r²SCAN+rVV10//rev-vdW-DF2 predicts that the reaction Ru(CO)2* → Ru(CO)* + CO* on Ru(0001) precovered with 7.9 CO per nm² (1.02 nm² cell) (remark: the same calculation in rev-vdW-DF2 missed its lab check on clean surfaces' barriers; the barrier may be too high, as the path starts above the reactants' lowest state) has an E<sub>TS</sub>(covered) − E<sub>TS</sub>(clean), both relative to the gas phase of 1.66 eV.